Computed values

Calculations on an isolated P adatom on Co(0001) with RPBE yield a distance to the nearest Co atom (at its lowest site) of 2.19 Å, a height above the clean surface's outermost atom (at its lowest site) of 1.62 Å, a Bader charge (at its lowest site) of -0.29 e, a magnitude of its Hirshfeld spin moment (at its lowest site) of 0.09 μB and an energy in the hcp hollow less that in the fcc hollow of -0.063 eV.